Simulation summary

r2SCAN gives monoclinic lithium trisilicate (#5) a heat of formation of -2.82 eV per atom.
PBE predicts that cubic LaSn intermetallic (#225) has a volume per atom of 35.6 Å^3/atom.
HSE06 gives TlAtF6 (Cmme) a calculated lowest direct bandgap of 4.43 eV.
BEEF-vdW gives rhombohedral Li2O6SiTe (#146) (compare: mixture) a DFT formation energy E_form (BEEF-vdW) of -1.871 eV per atom, a BEEF-vdW ensemble standard deviation of the formation energy of 0.176 eV per atom, an ensemble uncertainty of the reaction energy for formation from the competing phases of 27 meV/atom and a fraction of ensemble samples in which its formation from the competing phases is energetically favourable of 1 %.
PBEsol predicts that tetragonal titanium niobium ruthenium arsenide (TiNbRu2As2) (#115) has a heat of formation of -0.49 eV per atom.
r2SCAN+U fit to orders gives FeVO3 (R3c) (transition: Néel) a Curie–Weiss temperature ΘCW from exchange parameters fitted to magnetic orderings of -893 K.
r2SCAN predicts that WNiBe (Pnma) has an elastic shear modulus of 155 GPa and a modulus of elasticity of 387 GPa.
HSE06 gives tetragonal rubidium tin chloride (RbSn2Cl5) (#140) a calculated band gap of 3.78 eV.
r2SCAN predicts that monoclinic scandium rhodium germanide (Sc4Rh3Ge4) (#12) has a magnetic moment of 0.00 μB/atom.
HSE06 predicts that cubic lithium copper hafnium sulfide (LiCu3HfS4) (#215) has a calculated lowest direct bandgap of 3.21 eV, a ρ of 4.69 g/cm3 and an E_hull (compound itself excluded from the hull) of 6 meV/atom.
HSEsol predicts that monoclinic Ag2SSe2Te (#14) has a magnetic moment of 0.00 μB/atom.
r2SCAN predicts that Be5(BF4)2F8 (P-4) has a heat of formation of -3.30 eV per atom.
r2SCAN gives half-Heusler HfPtGe (F-43m) a heat of formation of -1.07 eV per atom.
r2SCAN gives trigonal sodium iron palladium fluoride (NaFePdF6) (#149) a magnetic moment of 0.00 μB/atom.
r2SCAN gives CuHf4N3 (R-3m) a heat of formation of -1.42 eV per atom.
r2SCAN predicts that orthorhombic potassium metaarsenate (#60) has an ε_elec from r2SCAN of 2.62.
r2SCAN gives ScCo4Zn (F-43m) a volume per atom of 12.9 Å^3/atom.
r2SCAN predicts that orthorhombic potassium thioantimonate has a heat of formation of -1.07 eV per atom.
r2SCAN+rVV10 gives monoclinic CaCl4N2Ti2 (#12) a volume per atom of 21.2 Å^3/atom.
HSE06 predicts that NaBaPtF (P4/nmm) has a calculated band gap of 1.80 eV.
r2SCAN gives tetragonal barium iron bromide (BaFeBr4) (#114) a heat of formation of -1.60 eV per atom.
r2SCAN+U gives monoclinic lithium yttrium molybdenum oxide (Li2Y2MoO5) (#15) a magnetic moment of 0.00 μB/atom.
r2SCAN predicts that orthorhombic yttrium magnesium nickel antimonide (Y2MgNi3Sb3) (#44) (spin-unpolarized) has a ρ of 6.72 g/cm3, a cohesive energy of 4.27 eV per atom and a density of states at the Fermi level of 0.35 per eV per atom.
PBE predicts that Nd2O2Te (I4/mmm) (remark: 4f moments left out) has a magnetic moment of 0.00 μB/atom.